DFT results

## Ba2LaVO6 (I4/m)
PET-OMat-S (machine-learned potential) results
bulk modulus: 123 GPa

## Mn3PtNi8 (P4/mmm)
PET-OMat-S (machine-learned potential) results
bulk modulus: 169 GPa

## W2MoN3 (P-6m2)
SevenNet-l3i5 (machine-learned potential) results
bulk modulus: 377 GPa

## VNiSi (F-43m)
GGA-PBEsol results
bulk modulus: 185 GPa